DFT results

Ru2CuAl (space group Fm-3m, cubic) by PET-MAD-S 1.6 (machine-learned potential) => heat of formation -0.06 eV/atom
GaBAs2 (space group P-4m2), +2.4% biaxial strain in the (001) plane by DFT-LDA => volume per atom 18.0 A^3/atom